Computed values

Li<sub>2</sub>ScBiS<sub>4</sub> (C2/m), (010) surface plane, slab thickness = 3.8 Å by DFT-PBEsol -> E<sub>vac</sub> − E<sub>VBM</sub> 5.7 eV
GaAlP2 (P-4m2) by DFT-PBE -> lattice parameter a 3.895 Å, c-axis length 5.500 Å
WIr<sub>3</sub>O<sub>8</sub> (P2/m) by DFT-PBE -> average distance from Ir to its 6 nearest neighbors 2.014 Å
MnCo (P4/mmm) by PET-OMat-S (machine-learned potential) -> bulk modulus B 157 GPa